{"formula": "BaTiO₃/BaSnO₃ superlattice (perovskite structure, (001) orientation)", "case": "2 and 2 cation planes in turn, stress-free, space group Amm2, pseudocubic axes a ≤ b", "xc": "r²SCAN+rVV10", "remark": "not checked against measurements", "mean polar displacement of Ti along a [Å]": 0.143, "mean polar displacement of Ti along b [Å]": 0.143, "mean polar displacement of Ti along c [Å]": 0.000, "ionic polarization from formal charges [μC/cm²]": 14.4}
{"formula": "monoclinic ZrO2", "sg": "P21/c", "case": "Co on Zr's site, charge 0, spin 5/2, about C1 symmetry, nucleus: O with 1 Co at 2.07 Å and 3 Zr at 2.16 to 2.28 Å, 2.07 Å from the atom with the most spin", "xc": "DFT-HSE06", "principal ¹⁷O hyperfine value (smallest in size) [MHz]": -5.49, "principal ¹⁷O hyperfine value (middle in size) [MHz]": -6.51, "principal ¹⁷O hyperfine value (largest in size) [MHz]": -15.6, "core-polarization part of the isotropic ¹⁷O hyperfine coupling [MHz]": 3.25}